Task: estimate the PBEsol result for Zr2RuGa3 [P63/mmc].
Answer: electronic DOS in a window of about ±0.4 eV centered on the Fermi energy 0.728 states/eV per atom, Hill-averaged shear modulus G_H 82.43 GPa, Young's modulus (Voigt–Reuss–Hill average) 209.7 GPa, elastic tensor component C11 240.8 GPa, elastic tensor component C12 102.0 GPa and elastic tensor component C13 101.6 GPa